{"compound": "ordered Hf0.5Zr0.5O2", "space_group": "Pc, no. 7", "system": "Ag_{Hf} center, polar orthorhombic phase, Hf and Zr in alternate (001) planes, charge -1", "method": "DFT-r2SCAN", "Bader charge of one Hf atom 3.7 Å from the defect center [e]": 2.65}
{"compound": "hydroxylated m-HfO2(001) slab with 7.6 bridge-bonded OH per nm² of surface", "system": "Hf atom (in C3H8HfN; bonded to N, and to 4 O of the surface) of the adsorbed product of the step O-H* + (O)2Hf(NEtMe)2* → (O)3Hf(NEtMe)* + HNEtMe (earlier: Hf(NEtMe)4 binds at O-H and loses NEtMe as HNEtMe, then the grafted group loses NEtMe as HNEtMe to another O-H), coverage 0.95 per nm²", "method": "r²SCAN on r²SCAN+rVV10 geometries", "remark": "the product may have lower forms", "Hf Bader charge (ground state) [e]": 2.51, "net Bader charge of the core-ionized hafnium atom, core-hole charge included [e]": 2.60, "Bader electrons gained by the adsorbate upon core-hole creation (overestimates the charge transfer)": 0.56}
{"compound": "Ni-site Hf in amorphous Ni60Nb40", "system": "mean over sites", "method": "DFT-r2SCAN", "remark": "a learned potential made the glass", "QTAIM charge of Hf [e]": 1.10, "V_Bader(Hf) [Å3]": 14.3, "magnetic moment of Hf [μ_B]": 0, "nearest-neighbor distance of Hf [Å]": 2.48}
{"compound": "NbAl3", "space_group": "I4/mmm", "system": "Hf migration by the vacancy mechanism, on Al's site, paired with a vacancy of Al", "method": "DFT-r2SCAN", "net atomic charge of Hf from Bader analysis, lowest-energy state [e]": 0.82, "magnetic moment of Hf in the lowest-energy state [μ_B]": 0, "relaxation volume in the lowest-energy state [Å3]": 6.4, "shortest Hf–Nb interatomic distance in the most stable configuration [Å]": 2.79, "shortest Hf–Al interatomic distance in the most stable configuration [Å]": 2.86}